DFT results

When *Al(CH<sub>3</sub>)<sub>2</sub>ClI + *Cu → *Al(CH<sub>3</sub>)ClI + *Cu(CH<sub>3</sub>) on CuAl<sub>2</sub>(101) (θ phase, Al/Cu-terminated) is calculated with rev-vdW-DF2 (remark: this method missed its lab check), the activation barrier with respect to the separately adsorbed reactants is 1.22 eV.

When the reaction Ge-O + HBr → Ge-Br + H-O of one molecule with one Ge-O bond in amorphous-phase GeO<sub>2</sub> (at one 1.74 Å bond picked for a low transition state, with the attacked Ge bonded to 4 O, and the leaving O to 2 Ge at an angle of 131° to the bond) is calculated with transition-state theory on r²SCAN+rVV10 (remark: not checked against measurements; a learned potential made the glass; rough, as the saddle's unstable mode wasn't resolved; the attacked bond doesn't fully break; a higher saddle may lie on the way; no tunnelling or back reaction), the log₁₀(k<sub>0</sub>/s⁻¹) at 25 °C, with the zero-point term absorbed into the prefactor k<sub>0</sub> is 12.9, the decadic logarithm of the rate coefficient in s⁻¹ for a molecule in the site neighbouring the bond at 400 °C is 11.3, the common logarithm of the rate per bond in s⁻¹ at sorption equilibrium with 1 bar of gas at 400 °C is 5.8, the log₁₀(k<sub>0</sub>/s⁻¹) at 400 °C, with the zero-point term absorbed into the prefactor k<sub>0</sub> is 12.4, the decadic logarithm of the rate coefficient in s⁻¹ for a molecule in the site neighbouring the bond at 900 °C is 11.7 and the common logarithm of the rate per bond in s⁻¹ at sorption equilibrium with 1 bar of gas at 900 °C is 5.7.

When an O atom (in HO2; bonded to H and O, and to Zn of the surface; donating an H bond to O) of the adsorbed product of the step OH* + H2O2 → OOH* + H2O on hydroxylated wurtzite ZnO(0001), with 5.6 bridging OH per nm² (coverage 0.92 per nm²) is calculated with HSE06 ΔSCF on r²SCAN+rVV10 geometries (remark: the slab has an unscreened polarization field; the slab's own field lowers the top's lines by roughly 0.2 eV against the substrate's; the product may have lower forms; less sure, as electrons probably drifted into a level that the hole pulls down), the O 1s binding energy (referenced to the vacuum level of the adsorbate-free surface, calibrated to one measured line) is 535.71 eV and the XPS chemical shift of O 1s from the substrate component is 2.60 eV.

We ran PBEsol on rescaled r²SCAN geometries on a self-supporting film (orientation (110), thickness 2.33 nm) of cubic OsAl [No. 221] (11 atomic layers) (remark: this method missed its lab check on elements' work functions) and found that its WF is 4.97 eV.

We ran LDA on perovskite BaZrO<sub>3</sub> with 2 Na substituting for Ba and 1 O vacancy per 8 formula units (lowest arrangement found, stress-free, space group Pmm2, pseudocubic axes a ≤ b ≤ c) (remark: not checked against measurements; the cell is polar, so this may be a frozen ferroelectric's response; its symmetry isn't settled; includes local shifts around the defects) and found that its ionic polarization calculated from formal charges is 3.8 μC/cm².

When La<sub>Zr</sub>-Va<sub>O</sub> in zircon-type ZrSiO<sub>4</sub> (charge +1, atom: O with 2 Si at 1.65 to 1.75 Å and 1 Zr at 2.33 Å, 4.2 Å from the defect) is calculated with PBEsol ΔSCF on r²SCAN geometries (remark: such values missed their lab check), the binding-energy shift of the O 1s photoemission peak from its position in the defect-free material is 1.51 eV.

We ran PBEsol on amorphous solid Ta<sub>60</sub>N<sub>15</sub>O<sub>25</sub> (melt-quenched) (remark: a learned potential made the glass) and found that its d<sub>min</sub>(N–N) is 2.64 Å, its closest N···O contact is 2.50 Å, its closest N···Ta contact is 1.92 Å, its d<sub>min</sub>(O–O) is 2.37 Å, its closest O···Ta contact is 1.86 Å and its d<sub>min</sub>(Ta–Ta) is 2.51 Å.

We ran r²SCAN+rVV10 on r²SCAN geometries on the recoil ejection of TiO2 from the surface of initially bare TiN(100), with N replaced by 2 O at 1.4 per nm² (kick along the outward normal to the group TiO2 as a whole with ligands that it shared with its neighbours, which has 4 Ti-N and 4 O-Ti bonds to the surface and whose Ti lies 1.65 Å below the highest atom, 0.71 nm² cell at 0 K) (remark: not checked against measurements) and found that its energy to remove a neutral TiO<sub>2</sub> fragment to infinity without any relaxation is 12.19 eV.

When tetragonal (P4mm) BaTiO<sub>3</sub>(001) sandwiched between SrO-terminated SrRuO<sub>3</sub>(001) electrodes under short-circuit conditions (17 cation planes thick, ending in TiO2, cubic perovskite SrRuO3 strained to fit the film, abrupt single-domain model, with Al in place of all the outermost cations at its top interface, polarized toward the top interface, reached by spontaneous reversal from the opposite polarity) is calculated with r²SCAN+rVV10 (remark: not checked against measurements; sensitive to spin), the shift of the top interface's electron barrier from the stoichiometric interface's (with the stoichiometric capacitor polarized the opposite way) is 0.25 eV.

When vacancy-assisted vanadium migration in tetragonal titanium trialuminide [No. 139] (starting from V on Al's site and a vacancy of Al, whose lowest pair has V moved to Ti's site) is calculated with RPBE on r²SCAN geometries (remark: the same calculation in r2SCAN missed its lab check; a lower, disordered structure isn't counted; an upper bound), the E<sub>a</sub> for diffusion at constant c<sub>v</sub> is 0.96 eV.

When a Zn atom (bonded to 4 O; 2.39 Å from the defect) at an O vacancy holding two H (charge +2; as one H on metal and a hydroxyl; the missing O was bonded to 1 In, 1 Ga and 1 Zn; nearest metals Ga at 1.7 Å, In at 2.3 Å, Zn at 2.4 Å, In at 3.3 Å and Zn at 3.4 Å) in amorphous In-Ga-Zn oxide (In:Ga:Zn = 2:1:2) is calculated with HSE06 on r²SCAN geometries (remark: such values missed their lab check; a learned potential made the glass; the sign means little, as η is near 1), the QCC C_Q for Zn-67 is 23.8 MHz.

We ran ωB97M-V//ωB97X-D3(BJ) on the gas-phase dissociative electron attachment e⁻ + S(OtBu)2 → S(OtBu)⁻ + OtBu (remark: not checked against measurements) and found that its E<sub>th</sub> (thermochemical, 0 K) is 1.19 eV.

When the bimolecular oxidative-addition reaction between IrH(PF<sub>3</sub>)<sub>3</sub>(g) and HCl(g) producing IrH<sub>2</sub>Cl(PF<sub>3</sub>)<sub>3</sub>(g) is calculated with ωB97X-D3(BJ), the ΔS‡ (298 K, 1 bar, singlet path, vs. separated reactants) is -150.7 J/(mol K) and the zero-point energy correction to the activation enthalpy from separated reactants (singlet pathway) is 1.0 kJ/mol.

When an Al atom (bonded to 4 O at 1.81 to 2.06 Å; 1.7 Å from the defect's centre; at the interface) at an O vacancy (charge -2; 0.5 Å into the amorphous HfO2 from the interface) in a stack of amorphous HfO2 on amorphous Al2O3 is calculated with HSE06 ΔSCF (remark: atoms' shifts narrowly missed their lab check; one small model of the interface; includes a wider rearrangement of the stack; the frozen core made Al's shifts 12% off in test molecules), the ΔBE (Al 2p, same atom, with defect minus without) is -1.33 eV.

We ran PBEsol on a single Ti adatom on Cu(111) under 3% of biaxial tension (remark: the same calculation in r2SCAN+rVV10 missed its lab check on metal adatoms) and found that its atomic adsorption energy with respect to the isolated atom (negative means binding) is -3.823 eV.

When the reaction O-H* + SbI3 → O-SbI2* + HI (first ligand exchange) on OH-terminated α-cristobalite SiO<sub>2</sub>(101), 4.9 single SiOH/nm² (1.63 nm² cell) is calculated with rev-vdW-DF2//r²SCAN+rVV10 (remark: r2SCAN+rVV10 missed its lab check on barriers; a higher saddle may lie on the way), the surface reaction barrier from the adsorbed reactant, E<sub>act</sub> is 0.89 eV, the transition state energy with respect to the isolated reactants is 0.21 eV, the reverse barrier from the adsorbed products is 0.09 eV and the E<sub>a</sub>,overall incl. desorption (largest energy increase from any state to a later one) is 1.19 eV.